cubic Y2O3 in Ia-3, Cu on Y's site, on the Y site with 6 O neighbours at a mean 2.28 Å, net spin 2 μB at charge 0 and 1 μB at charge -1, in a metastable form at charge 0 | r²SCAN (remark: such barriers missed their lab check, and real ones can be far lower) | Marcus capture barrier (electron capture at charge 0) 1.48 eV
alpha-GaN, defect pair of a nitrogen interstitial and germanium on the gallium site, net spin moment: 2 μB for charge +2, 1 μB for charge +1 | HSE (remark: the pair isn't bound at some charges; the carrier changes its orbital on the way; such barriers missed their lab check, and real ones can be far lower) | Marcus capture barrier (electron capture at charge +2) 0.45 eV | classical capture barrier from the configuration-coordinate curves (hole capture at charge +1) 0.04 eV | Marcus capture barrier (hole capture at charge +1) 0.03 eV
alpha-Al2O3 in R-3c, C on Al's site, net spin 0 μB at charge -1 and 1 μB at charge -2, in a metastable form at charge -1 | DD-r2SCAN (remark: it has rearranged away from the named sites; one charge is never the lowest (negative U); one vibration describes it poorly; other motions may carry the capture; such barriers missed their lab check, and real ones can be far lower) | Marcus capture barrier (electron capture at charge -1) 0.08 eV
monoclinic HfO2 in P21/c, S on O's site next to a vacancy of O, on the O site with 3 Hf neighbours at a mean 2.08 Å and the O site with 3 Hf neighbours at a mean 2.08 Å, net spin 1 μB at charge +3 and 0 μB at charge +2, in a metastable form at charge +3 | DD-r2SCAN (remark: it has rearranged away from the named sites; one charge is never the lowest (negative U); the host also self-traps holes; such barriers missed their lab check, and real ones can be far lower) | Marcus capture barrier (hole capture at charge +2) 0.00 eV
4H-SiC, defect pair of an interstitial fluorine atom and chlorine on the carbon site, k configuration on the C sublattice, M(q = +2) = 0 μ_B, M(q = +1) = 1 μ_B | HSE (remark: other motions may carry the capture; the carrier moves to other atoms on the way, and a lower barrier may exist; such barriers missed their lab check, and real ones can be far lower) | Marcus capture barrier (electron capture at charge +2) 0.08 eV
hexagonal La2O3 in P-3m1, carbon on the lanthanum site, spin magnetic moments of 1 and 2 μB in charge states -2 and -3, respectively, metastable in charge state -2 | HSE (remark: one charge is never the lowest (negative U); the same atoms are lower as another defect; other motions may carry the capture; the carrier changes its orbital on the way; one vibration describes it poorly; such barriers missed their lab check, and real ones can be far lower) | Marcus capture barrier (electron capture at charge -2) 0.05 eV
2H-AlN, defect pair of an aluminum vacancy defect and magnesium on the aluminum site, net spin moment: 3 μB for charge -1, 2 μB for charge -2 | DD-r2SCAN (remark: the spin is unsure; the pair isn't bound at some charges; the carrier moves to other atoms on the way, and a lower barrier may exist; such barriers missed their lab check, and real ones can be far lower) | Marcus capture barrier (hole capture at charge -2) 1.53 eV
cubic In2O3, defect pair of an interstitial hydrogen atom and molybdenum on the indium site, 6-fold O-coordinated In site, mean distance 2.19 Å, total magnetic moment 1 μB for q = +3 and 2 μB for q = +2 | DD-r2SCAN (remark: a lower electronic state was found; the pair isn't bound at some charges; such barriers missed their lab check, and real ones can be far lower) | Marcus capture barrier (electron capture at charge +3) 0.00 eV